According to r²SCAN+rVV10 with HSE06 band edges, the WS2(0001) (P63/mmc)/ZnF2(101) (P42/mnm) heterojunction has a valence-band edge of WS2 above that of ZnF2 of 3.95 eV and a conduction-band edge of WS2 above that of ZnF2 of -0.695 eV.
According to r²SCAN+rVV10 with HSE06 band edges, R-3m Al4C3(0001) on P63/mmc CaIn2P2(0001) has a valence-band edge of Al4C3 above that of CaIn2P2 of -1.78 eV and a conduction-band edge of Al4C3 above that of CaIn2P2 of -0.783 eV.
According to r²SCAN+rVV10 with HSE06 band edges, the NdOCl(001) (P4/nmm)/Si(100) (Fd-3m) heterojunction (remark: 4f levels left out) has a valence-band edge of NdOCl above that of Si of -1.89 eV and a conduction-band edge of NdOCl above that of Si of 2.93 eV.
According to r²SCAN+rVV10 with HSE06 band edges, the CuCl(110) (F-43m)/BP(110) (F-43m) heterojunction has a valence-band edge of CuCl above that of BP of 0.149 eV and a conduction-band edge of CuCl above that of BP of 0.563 eV.